Calculated properties

Task: estimate the r2SCAN result for ordered Sn0.5Si0.5O2 in No. 109 (remark: doubtful: it includes the strain energy of another functional's geometry).
Answer: mixing energy relative to SnO2 and SiO2 in the P42/mnm structure 138.7 meV atom⁻¹

Task: estimate the PBE result for ordered Sn0.75Si0.25O2 in No. 71.
Answer: mixing energy relative to SnO2 and SiO2 in the P42/mnm structure 89.81 meV atom⁻¹